DFT results

r2SCAN, harmonic predicts that CuLiSe (No. 129) (element: Cu) has a one-dimensional root-mean-square displacement of copper at 298 K from r2SCAN of 0.142 Å.
r2SCAN+rVV10 gives sodium hexachloropalladate(IV) (Na$_{2}$PdCl$_{6}$) (No. 162) a total magnetic moment per atom of 0.0 μ_B/atom.
DD-r2SCANH with spin-orbit coupling gives Ta$_{2}$O$_{3}$F$_{4}$ (No. 83) a calculated bandgap of 6.8 eV.
the Wannier-Mott model (on r2SCAN's masses and permittivity) gives cubic Ag2O (Pn-3m) an exciton Bohr radius (Wannier-Mott model) of 12.4 Å and a Wannier–Mott exciton Rydberg energy Ry* of 0.093 eV.
r2SCAN+D4 gives YAs2O4Cl (P2/c) a lowest optical phonon frequency at Γ of 86 1/cm, a maximum zone-center phonon frequency with LO-TO splitting of 820 1/cm and a smallest eigenvalue of the total (electronic + ionic) static dielectric tensor of 14.18.
r2SCAN+rVV10, averaged at 300 K gives HgAg$_{2}$SiSe$_{4}$ (No. 7) an average hole effective mass of 0.78 m_e.
hybrid DFT (HSE06) predicts that CuSr$_{2}$AsS (No. 194) has a calculated bandgap of 0.9 eV.
r2SCAN+rVV10 predicts that Hg$_{3}$PClF$_{5}$ (No. 8) has a mass density of 7.17 g/cm3, an energy relative to the most stable decomposition products of 66 meV atom⁻¹, a cohesive energy (E$_{coh}$) of 2.93 eV/atom and a density of states at the Fermi level of 0.07 per eV per atom.
hybrid DFT (HSE06) gives Cs2SiB4O9 (C2) a calculated minimum vertical gap between the valence and conduction bands of 6.43 eV.
DFT (r2SCAN) predicts that CuRb$_{3}$Si$_{4}$ (No. 40) has a total magnetic moment per atom of 0.0 μ_B/atom.
DFT (r2SCAN) predicts that Zr3Ga (I-4) has a mass density of 6.66 g/cm3, a cohesive energy (E$_{coh}$) of 5.34 eV/atom and a density of states at the Fermi level of 0.971 per eV per atom.
r2SCAN+rVV10 predicts that Ti$_{9}$Zr$_{5}$S$_{28}$ (No. 10) has an energy relative to the most stable decomposition products of 14 meV atom⁻¹ and a cohesive energy (E$_{coh}$) of 5.42 eV/atom.
r2SCAN+rVV10 gives HgRb$_{2}$Te$_{2}$ (No. 36) a total magnetic moment per atom of 0.0 μ_B/atom.
DFT (PBE) gives Sc$_{2}$NH (No. 166) a total magnetic moment per atom of 0.0 μ_B/atom.
r2SCAN+rVV10 gives NaPb2BiTe4 (P2/m) (remark: without LO-TO splitting) a top zone-centre optical mode of 167 1/cm.
r2SCAN+rVV10 gives SrBaNI (No. 166) a calculated Kane energy at the minimum direct band gap of 0.03 eV.